1. hexagonal Sb2Te (No. 164), under +1.5% shear between [11-20] and [1-100]: r2SCAN+D3(BJ) density of states within about 0.2 eV of the Fermi energy 0.072 states/eV per atom, ΔE vs. the undeformed cell 0.656 meV/atom, stress in shear 0.439 GPa
2. monoclinic SnSc6GeO4 (No. 12): DFT-PBEsol average volume per atom 13.9 Å^3/atom